Computed values

- GeC7 [P-43m, #215]: DFT-PBE energy of mixing from C and Ge in the Fd-3m structure 718.7 meV/atom
- 3C-germanium carbide: DFT-PBEsol (remark: doubtful: it includes the strain energy of another functional's geometry) energy of mixing from C and Ge in the Fd-3m structure 432.2 meV/atom